Computed values

compound; space group; functional; remark; result
CsRb2KH4; Cmmm; DFT-PBEsol; -; "mh* (harmonic average over directions) 0.804 m_0; Voigt–Reuss–Hill shear modulus 8.85 GPa; Young's modulus (Voigt–Reuss–Hill average) 21.36 GPa; largest normal-mode wavenumber at the simulation cell's Brillouin-zone center 731.5 cm-1; ΔE_mix vs. Cmmm Rb3KH4 and Cmmm Cs3KH4 0.595 meV per atom; polycrystalline Poisson's ratio ν (Hill average) 0.206"
ordered SiSe0.5S1.5; C2, #5; DFT-PBEsol; -; "mh* (harmonic average over directions) 1.069 m_0; Voigt–Reuss–Hill shear modulus 18.24 GPa; Young's modulus (Voigt–Reuss–Hill average) 44.31 GPa; largest normal-mode wavenumber at the simulation cell's Brillouin-zone center 533.1 cm-1; ΔE_mix vs. I-42d SiS2 and I-42d SiSe2 4.942 meV per atom; polycrystalline Poisson's ratio ν (Hill average) 0.214"
NaBO2 (sodium metaborate); Cc, #9; mBJ; doubtful; mh* (harmonic average over directions) 4.393 m_0
Ca4F4SeTe; Cmmm, #65; DFT (LDA); -; "mh* (harmonic average over directions) 0.579 m_0; ΔE_mix vs. I4/mmm Ca2TeF2 and I4/mmm Ca2SeF2 9.053 meV per atom"
Mg2Ge2As3P; C2; DFT-r2SCAN; -; "mh* (harmonic average over directions) 0.229 m_0; largest normal-mode wavenumber at the simulation cell's Brillouin-zone center 362.3 cm-1; ΔE_mix vs. I-42d MgGeP2 and I-42d MgGeAs2 2.051 meV per atom"
Sn4AsIBr4; Cm; DFT-r2SCAN; -; "mh* (harmonic average over directions) 0.191 m_0; largest normal-mode wavenumber at the simulation cell's Brillouin-zone center 161.8 cm-1; ΔE_mix vs. C2/m Sn4AsI5 and C2/m Sn4AsBr5 -0.078 meV per atom"
Al2As6Ga5P; R3m, #160; DFT-r2SCAN; -; mh* (harmonic average over directions) 0.183 m_0
Al5AsBi2P2; I-4m2, #119; mBEEF; -; mh* (harmonic average over directions) 0.361 m_0